compound & space group & system & experimental value & theory & remark & result \\
\hline
Y3SeS2 & P-3m1 & neutral Y vacancy (next to 6 S), 24-atom cell, from the pure elements & - & SevenNet-l3i5 (machine-learned potential) & - & defect formation energy 1.53 eV \\
La2Pd2AlGa3Ge2 & C2 & - & - & r²SCAN & - & mean distance from Ga to its 4 nearest neighbours 2.561 Å; mean distance from Al to its 4 nearest neighbours 2.524 Å \\
LaBrI$_2$ & Cmcm & - & - & rVV10 & - & volume 37.4 Å³ per atom \\
Ag$_2$B$_2$MnO$_6$ & R$\bar{3}$ & Ge-for-B substitution, substitution level 1/8 & - & GGA-PBEsol & - & net spin moment of the cell 13 μB \\
germanium disulfide (GeS$_2$) & P4$_2$/nmc & Si-for-Ge substitution, substitution level 1/8 & undoped GeS2 (amorphous, glass): optical gap = 3.2 eV (approximate) & GW (G0W0 from PBEsol) & - & calculated widest gap near the Fermi level 2.509 eV; calculated gap between filled and empty levels 2.509 eV \\
NaSO2Br & P21/m & neutral S-on-Br antisite, 30-atom cell & - & MS-B86bl & - & net spin moment of the cell 0.999 μB; largest spin moment on one atom 0.176 μB \\
Au$_4$In$_2$Sb & P2$_1$/m & - & - & r²SCAN & - & lattice constant a 6.492 Å; lattice constant b 5.596 Å; lattice constant c 8.715 Å \\
BaMg$_2$P$_2$ & I4/mmm & neutral Ba vacancy, supercell size: 45 atoms & - & HSE & - & calculated widest gap near the Fermi level 1.180 eV \\
Ir$_6$CoGa$_5$ & Immm & - & - & r²SCAN & - & net moment 0.21 μB per atom \\
Hf$_3$Rh$_2$Al$_3$ & P$\bar{6}$2m & neutral H interstitial, relative to the pure elements, supercell of 24 atoms & - & PET-OMAD-S (machine-learned potential) & - & defect formation energy -0.13 eV \\
L10 NiPt & P4/mmm & Ir-for-Pt substitution, substitution level 1/16 & - & r²SCAN & - & density of states within about 0.4 eV of the Fermi level 1.009 states/eV per atom; spin polarisation near the Fermi level -55.92 %; net spin moment of the cell 21.61 μB; largest spin moment on one atom 0.985 μB \\
Co$_6$Al$_5$Ge(010) slab & Cmmm & slab thickness = 6.0 Å & - & HSE & doubtful & work function 4.41 eV \\
MgHfIr$_2$ & P4/mmm & - & - & PET-MAD-S 1.6 (machine-learned potential) & - & energy of formation -0.86 eV per atom \\
CaLa2ThN4 & I4/mmm & - & - & r²SCAN & - & lattice constant a 5.154 Å; lattice constant c 10.71 Å \\
Ba3Al2O6 & I4/mmm & - & - & r2SCANh & - & calculated band gap 2.74 eV \\
TaRh2Ni & I4/mmm & (100) surface, 5.8 Å film & - & r²SCAN & - & mean distance to the nearest neighbour 2.605 Å; distance between the film's outermost nuclei 3.894 Å; shortest distance between two atoms 2.542 Å \\
NaTl2CrCl6 & P-3m1 & - & - & HSE & - & volume 29.9 Å³ per atom \\
Y$_3$GeTe$_2$ & P$\bar{3}$m1 & - & - & r²SCAN & - & lattice constant a 4.281 Å; lattice constant c 10.70 Å; density 5.811 g/cm³; mean distance to the nearest neighbour 2.984 Å; shortest distance between two atoms 2.890 Å \\
GdNiZn & P31m & Al-for-Ni substitution (9-fold site), substitution level 1/9 & - & GGA-PBEsol & - & lattice constant a 6.916 Å; lattice constant c 3.843 Å; mean distance from the doped site to its 9 nearest neighbours 2.869 Å; change in volume per atom 2.048 % \\
Sr2TiSnO6 & Fm-3m & - & - & DFT-LDA & - & energy of formation -3.06 eV per atom \\
HfCo$_2$Ga & Fm$\bar{3}$m & neutral Co antisite on the Hf site, supercell size: 32 atoms & - & DFT-LDA & - & density of states within about 0.4 eV of the Fermi level 0.790 states/eV per atom; spin polarisation near the Fermi level -1.06 %; net spin moment of the cell 6.9 μB; largest spin moment on one atom 1.066 μB \\
NbMo$_{15}$ & Pm$\bar{3}$m & - & - & HSE & - & density of states within about 0.4 eV of the Fermi level 0.432 states/eV per atom \\
CuInSn & - & (101) film, thickness ≈ 11 Å, indexed as {111} in the underlying cubic cell, Pd substituted for the outermost In & - & r²SCAN & - & work function 4.47 eV \\
MnBiS$_2$Br(100) slab & C2/m & slab thickness = 6.2 Å & - & r²SCAN & not the ground state & surface energy 0.44 J/m² \\